Calculated properties

[r2SCAN+U] rhombohedral Mn3B7O13F in R3c, rhombohedral: hull distance = 0.0 meV per atom, ρ_calc = 3.38 g/cc